Simulation summary

compound; system; method; remark; result
Q³ α-cristobalite SiO₂(101) surface (4.9 SiOH nm⁻²); "band of the Hf-O stretch of OH bonded to Hf (mixed with the bend of OH bonded to Hf; the lower in wavenumber of 2 such; one mode per cell) at the reacting site before the step Hf-O-H* + SiMe3(NMe2) → Hf-O-SiMe3* + HNMe2 (earlier: HfCl4 binds at O-H and loses Cl as HCl, then H2O replaces the grafted group's Cl with OH, releasing HCl (three times)), A_cell = 1.6 nm²"; rev-vdW-DF2; "such values missed their lab check in r2SCAN+rVV10; less sure, as it couples to atoms that were held"; harmonic wavenumber 610 cm-1
pristine copper (100) substrate; "F atom (in FN; bonded to N) of reacted NF3 (split into FN (on Cu) and 2 × F (on Cu)), adsorbed at an areal density of 0.99/nm²"; RPBE ΔSCF on r2SCAN+rVV10 geometries; "not checked against measurements; other products may be lower"; core-level F 1s binding-energy shift (relative to F bonded to N in gaseous NF3, after adding the adsorbate-free surface's work function) -6.53 eV